| crystal | space group | system | theory | result |
|---|---|---|---|---|
| Mo2Ag2Cu | I4mm | at 12 GPa | PBEsol | lowest optical phonon at the zone centre (negative if imaginary) 93.76 cm⁻¹ |
| BaCu4As2 | Cmmm | at 20 GPa | optB86b-vdW | calculated band gap 0.00 eV |